PtNb2S6 (space group No. 12), nanosheet, 1-layer slab | r2SCAN+D3(BJ) | mean nearest-neighbor separation: 2.398 angstrom | geometric thickness (center to center of the outermost atoms): 3.644 angstrom | a-axis length: 3.275 angstrom | b-axis length: 18.10 angstrom